Ge(100)-(2×1):H with one H per dimer atom versus amorphous HfO2 with 6.7 OH nm⁻², initial uptake of tetrakis(dimethylamido)hafnium with no inhibitor, precursor partial pressure 10 Pa; transition-state theory on optB88-vdW//r2SCAN+rVV10 (no better than guessing on published processes) (remark: r2SCAN+rVV10 missed its lab check on sticking probabilities; first steps on ideal surfaces, not a film's selectivity; one patch of a glass that a learned potential made; this approach missed its lab check on selectivity); log10 of the uptake rate on H-terminated Ge over that on HfO2 (150 °C) -0.6; log10 of the uptake rate on H-terminated Ge over that on HfO2 (250 °C) -1.6; log10 of the uptake rate on H-terminated Ge over that on HfO2 (350 °C) -2.3